{"formula": "wurtzite ZnO", "sg": "P63mc", "case": "(21-30) face", "xc": "r2SCAN", "surface energy γ [J/m²]": 1.17}